According to GGA-PBEsol, zinc blende GaN with Mg on 12.5% of the cation sites and W on 4.17% of the cation sites (stress-free, one quasi-random Ga40Mg6W2N48 cell) (remark: not checked against measurements) has an a lattice parameter of 4.540 Å.
At the GGA-PBEsol level, B1-phase GaN with Zn occupying 8.33% and Sn occupying 8.33% of cation sites (stress-free, Ga40Zn4Sn4N48 SQS supercell, one configuration) (remark: not checked against measurements) shows an a lattice parameter of 4.266 Å.
At the GGA-PBEsol level, AlN, layered hexagonal, buckling suppressed by constraint, cation-site dopants Mg (25%) and Ta (12.5%) (film constrained in plane to the (0001) net of the wurtzite phase, equibiaxial strain -3%, alloy modeled by one Al30Mg12Ta6N48 SQS) (remark: not checked against measurements) shows an a lattice parameter of 3.130 Å and a c lattice parameter of 4.637 Å.
At the GGA-PBEsol level, halite-type ZnO with manganese replacing 8.33% of the host cations (stress-free, Zn44Mn4O48 SQS supercell, one configuration) (remark: not checked against measurements) shows an a lattice parameter of 4.276 Å.
According to r2SCAN+rVV10, zinc blende GaN with Sr on 25% of the cation sites and Ti on 25% of the cation sites (stress-free, one quasi-random Ga24Sr12Ti12N48 cell) (remark: not checked against measurements) has an a lattice parameter of 4.774 Å.
According to r²SCAN, Al0.75Sc0.25N in the zinc blende structure with calcium occupying 2.08% of the cation sites and oxygen 2.08% of the anion sites (stress-free, Al35Sc12CaN47O SQS supercell, one configuration) (remark: not checked against measurements) has an a lattice parameter of 4.511 Å.
At the r²SCAN level, polar orthorhombic (Pca21) HfO2 with Si on 6.25% of the cation sites and Ti on 6.25% of the cation sites (stress-free, one quasi-random Hf28Si2Ti2O64 cell) (remark: not checked against measurements; the polar phase is strongly distorted) shows an a lattice parameter of 5.339 Å, a b lattice parameter of 4.970 Å and a c lattice parameter of 5.042 Å.
According to r2SCAN+rVV10, Zr-doped PbTiO3 perovskite (1 Zr replacing Ti per 8 f.u.) (stress-free P4mm crystal, a ≤ b ≤ c along the pseudocubic cell edges) (remark: not checked against measurements; functionals give different forms of the perovskite cell) has a unit cell parameter a of 3.910 Å, a b-axis lattice constant of 3.910 Å, a unit cell parameter c of 4.204 Å, a volume per formula unit of 64.28 Å3 and a mean interoctahedral B–X–B bond angle of 166.4 degrees.
At the LDA level, S-substituted zinc blende Zn0.67Mg0.33O (4.17% of anion sites) (stress-free, Zn32Mg16O46S2 SQS supercell, one configuration) (remark: not checked against measurements) shows an a lattice parameter of 4.529 Å.
According to LDA, AlN, layered hexagonal, buckling suppressed by constraint, cation-site dopants Be (8.33%) and Zr (8.33%) (stress-free, Al40Be4Zr4N48 SQS supercell, one configuration) (remark: not checked against measurements) has an a lattice parameter of 3.288 Å and a c lattice parameter of 4.195 Å.
According to LDA, Ge-doped zinc-blende ZnO (2.08% of cation sites) with 2.08% compensating cation vacancies (stress-free, Zn46GeO48 SQS supercell, one configuration) (remark: not checked against measurements) has an a lattice parameter of 4.491 Å.
At the GGA-PBEsol level, V/N co-substituted rutile TiO2 (1 Ti-site V and 1 O-site N per 16 f.u.) (most stable ordering identified (Cm), optimized at zero stress, undistorted rutile axes labeled so that a ≤ b) (remark: not checked against measurements) shows a unit cell parameter a of 4.597 Å, a b-axis lattice constant of 4.597 Å, a unit cell parameter c of 2.938 Å, a volume per formula unit of 31.04 Å3 and a maximum deviation of the cell angles from 90° of 0.3 degrees.
At the r2SCAN+rVV10 level, Al0.75Sc0.25N, layered hexagonal, buckling suppressed by constraint, cation-site dopants Mg (2.08%) and Si (2.08%) (stress-free, Al34Sc12SiMgN48 SQS supercell, one configuration) (remark: not checked against measurements) shows an a lattice parameter of 3.397 Å and a c lattice parameter of 4.243 Å.
According to r2SCAN+rVV10, polar orthorhombic (Pca21) Hf0.5Zr0.5O2 with Sn on 6.25% of the cation sites ((111) film at +2% biaxial strain, one quasi-random Hf15Zr15Sn2O64 cell) (remark: not checked against measurements) has an a lattice parameter of 5.316 Å, a b lattice parameter of 5.073 Å and a c lattice parameter of 5.095 Å.
According to r2SCAN+rVV10, B1-phase AlN with Mg occupying 37.5% and W occupying 12.5% of cation sites (stress-free, Al24Mg18W6N48 SQS supercell, one configuration) (remark: not checked against measurements) has an a lattice parameter of 4.194 Å.
At the r²SCAN level, AlN, layered hexagonal, buckling suppressed by constraint, cation-site dopants Mg (8.33%) and Ti (8.33%) (film constrained in plane to the (0001) net of the wurtzite phase, equibiaxial strain -1%, alloy modeled by one Al40Mg4Ti4N48 SQS) (remark: not checked against measurements) shows an a lattice parameter of 3.119 Å and a c lattice parameter of 4.474 Å.